Simulation summary

PBEsol run on Ca-substituted polar orthorhombic ZrO2 with Ca on 3.12% of cation sites and 1.56% of the O sites vacant to compensate it, film orientation (001), biaxial strain -3%, one Zr31CaO63 SQS, switching path: uniform, polar ↔ spacer layer swap (remark: the same calculation in r2SCAN+rVV10 missed its lab check; real films switch at far lower fields) finished: intrinsic coercive field from max. dE/dP along the path, forward switching = 10.3 MV/cm, intrinsic coercive field for backward switching, from the steepest slope of the energy path = 7.2 MV/cm
ωB97M(2)//PBE0-D3(BJ) run on gas-phase reaction TaCl4(dmae) → TaCl4 + dmae, dmae: 2-dimethylaminoethoxo (remark: not checked against measurements) finished: bond dissociation enthalpy at 298 K = 489.9 kJ mol⁻¹
HSE06-D3(BJ)//r2SCAN+rVV10 run on otherwise clean Si(001)-2×1, reaction H* + Br* → HBr(g) (recombinative desorption) at the two atoms of one dimer (Si-H and Ge-Br), 2.36 nm² cell (remark: r2SCAN+rVV10 missed its lab check on barriers; a lower path may exist; no saddle was found) finished: activation energy Ea = 2.49 eV
DD-PBE0 on HSE06 geometries run on elemental silicon, B_i, charge 0, spin 1/2, about Cs symmetry, nucleus: Si with 4 Si at 2.35 to 2.36 Å, 5.61 Å from the atom with the most spin, mean of 2 alike (remark: this charge is never the stable one) finished: integrated spin magnetization in the atom's Voronoi volume = 0.021 electrons